First-principles data

GGA-PBEsol gives an orthorhombic intermetallic Fe3PtPdNi(010) slab [Amm2] (7.4 Å film) a net magnetization of 1.7 Bohr magnetons per atom.
HSEsol predicts that a (11-20)-oriented surface of rhombohedral magnesium zinc sulfide (MgZn4S5) [R3m] (5.8 Å film) has an ionisation energy of 6.8 eV.